DFT results

Crystal & Symmetry & Case & Theory & Remark & Ga 2p binding energy shift with respect to the pristine bulk [eV] \\
\hline
indium gallium zinc oxide & P2/m & Li substituting for Zn, Ga and Zn ordered in rows, charge -1, atom: Ga with 5 O at 1.87 to 2.05 Å, 3.1 Å from the defect & PBEsol ΔSCF on r2SCAN geometries & such values missed their lab check, which had only other elements & -0.45 \\